[RPBE//r2SCAN+rVV10] single-silanol-terminated (101) surface of α-cristobalite SiO2 with a hydroxyl density of 4.9 nm⁻², etch step (*NH)(*O)2SiF + CH3F(g) → (*NH)(*O)SiF2 + *OCH3 (CH3F breaking the Si-O back bond; NH in place of one of the site's O neighbours), lateral cell size: 1.63 nm² (remark: r2SCAN+rVV10 missed its lab check on barriers): activation energy Ea with respect to the adsorbed reactant state = 3.62 eV, barrier height relative to the separated reactants = 3.56 eV, backward barrier = 1.78 eV
[HSE06-D3(BJ)//r2SCAN+rVV10 with a CCSD(T) cluster correction] H-terminated Si(110) (one H per surface Si atom), etch step (*Si)(*SiH)2Si(OH) + H2O(g) → (*Si)(*SiH)Si(OH)2 + *SiH2 (H2O breaking the Si-Si chain bond), lateral cell size: 1.25 nm² (remark: r2SCAN+rVV10 missed its lab check on barriers): activation energy Ea with respect to the adsorbed reactant state = 2.47 eV, barrier height relative to the separated reactants = 2.16 eV, backward barrier = 1.87 eV